DFT results

formula; case; functional; remark; result
pristine Ru(0001); "reaction CCTBA → Co2(CO)5(C6H10)* + CO* (CCTBA = dicobalt hexacarbonyl tert-butylacetylene) at a full inhibitor layer of aniline (bound by aniline → C6H6N* + ½ H2; 1.9 per nm²), 1.57 nm² cell"; rev-vdW-DF2//r2SCAN+rVV10; "not checked against measurements; from a constrained structure, not a true saddle; the top may be a constrained point on the way into the layer"; "ETS − E(separated reactants) -0.72 eV; change in transition-state energy due to the inhibitor (inhibited − uninhibited, most favorable site on each) 5.20 eV"
amorphous HfO2 with 6.7 OH/nm²; "reaction O-H* + HfCp(NMe2)3 → O-Hf(C5H5)(NMe2)2* + HNMe2 (HfCp(NMe2)3 = (cyclopentadienyl)tris(dimethylamido)hafnium) at a full inhibitor layer of 1-octanethiol (bound by OctSH + OH* → C8H17S* + H2O; 4.2 per nm²), less one molecule per cell,, 1.19 nm² cell, gas at 10 Pa"; transition-state theory on rev-vdW-DF2//r2SCAN+rVV10; "not checked against measurements; a spectator ligand has slipped on or left its metal; a surface atom is drawn up, over an unknown barrier; from a constrained structure, not a true saddle; one patch of a glass that a learned potential made; the separated products may be too high; the top may be a constrained point on the way into the layer; with estimated vibrations"; "log10 of the net rate per site in s⁻¹ at 150 °C, for this reaction in the absence of competing ones -26.0; log10 of the net rate per site in s⁻¹ at 250 °C, for this reaction in the absence of competing ones -22.4; log10 of the net rate per site in s⁻¹ at 350 °C, for this reaction in the absence of competing ones -19.9"
pristine W(110); "tetrakis(dimethylamido)zirconium adsorbed on a full inhibitor layer of aniline (bound by aniline → C6H6N* + ½ H2; 2.7 per nm²), 1.48 nm² cell, gas at 10 Pa"; transition-state theory on optB88-vdW//r2SCAN+rVV10; "not checked against measurements; with estimated vibrations"; log10 of the equilibrium fractional coverage by the intact molecule at 250 °C, ignoring reactions -4.7
clean TiN(100) surface; "reaction [CH3O]* + Mo(CO)6 → [CH3O]Mo(CO)5* + CO at a full inhibitor layer of trimethoxy(propyl)silane (bound by Si(nPr)(OMe)3 → SiC5H13O2* + CH3O*; 1.7 per nm²), 1.78 nm² cell"; r2SCAN+rVV10; an unconfirmed saddle; "length of the reacting Mo–O bond in the transition-state structure 3.76 angstrom; length of the reacting Mo–C bond in the transition-state structure 2.91 angstrom"
dried amorphous SiO2, with strained, exposed Si and 1.4 free OH per nm²; "reaction [C2H6N]* + Ru(EtCp)2 → EtCp* + [C2H6N]Ru(EtCp) (Ru(EtCp)2 = bis(ethylcyclopentadienyl)ruthenium) at a full inhibitor layer of (dimethylamino)trimethylsilane (bound by SiMe3(NMe2) → SiC3H9* + C2H6N*; 0.7 per nm²), 1.45 nm² cell"; optB88-vdW//r2SCAN+rVV10; "not checked against measurements; a higher saddle may lie on the way; from a constrained structure, not a true saddle; one patch of a glass that a learned potential made; the slab has a lower form"; "ETS − E(separated reactants) 2.95 eV; activation barrier relative to the adsorbed state 4.30 eV"
pristine Cu(111); "reaction Ru(dmpd)2 → C14H21Ru* + H* (by C-H scission; Ru(dmpd)2 = bis(2,4-dimethylpentadienyl)ruthenium), 1.48 nm² cell, gas at 10 Pa"; transition-state theory on rev-vdW-DF2//r2SCAN+rVV10; "this method missed its lab check on sticking probabilities; assumes that the H is carried off"; "log10 of the net rate per site in s⁻¹ at 150 °C, for this reaction in the absence of competing ones -4.4; log10 of the net rate per site in s⁻¹ at 250 °C, for this reaction in the absence of competing ones -3.7; log10 of the net rate per site in s⁻¹ at 350 °C, for this reaction in the absence of competing ones -3.2; log10 of the net rate per site in s⁻¹ at 450 °C, for this reaction in the absence of competing ones -2.8"
amorphous Al2O3 (7.2 OH per nm²) after chemisorption of Mo(PhEt)2 as O-Mo(PhEt)(PhEt·H)* at O-H* sites, with no ligand released; reaction Mo(PhEt)(PhEt·H)* + H2 → MoH(PhEt)* + PhEt·H2, 2.22 nm² cell; HSE06-D3(BJ)//r2SCAN+rVV10; "not checked against measurements; a lower path may exist; a spin crossing wasn't calculated; a structure isn't fully relaxed; an unconfirmed saddle; its electronic state is in doubt; one patch of a glass that a learned potential made; the saddle may be that of another motion; the slab has a lower form"; "activation barrier relative to the adsorbed state 1.27 eV; ETS − E(separated reactants) 1.19 eV"